Calculated properties

r2SCAN predicts that Sr3Sb2O8 (space group R-3m) ((0001) plane strained biaxially by -2%) has a cell length a of 5.815 Å, a c of 20.52 Å, a density of 5.259 g cm⁻³, a ⟨d_NN⟩ of 2.008 Å, a minimum distance from Sb to its nearest neighbors of 1.870 Å and a longest center-to-vertex distance in the Sb coordination polyhedron of 1.875 Å.